Simulation summary

Compound; Theory; Density of states within about 0.2 eV of the Fermi level [states/eV per atom]; Spin polarisation near the Fermi level [%]
CaCu5-type GdCu5; PBE+U; 0.558; 15.41